First-principles data

compound & symmetry & functional & remark & energy of mixing from Hg2Zn3Se4Te and Hg2Zn3S4Te in the R3m structure [meV/atom] \\
\hline
Hg2 S2 Se2 Te1 Zn3 & Pm & OFR2 & doubtful: it includes the strain energy of another functional's geometry & 1.900 \\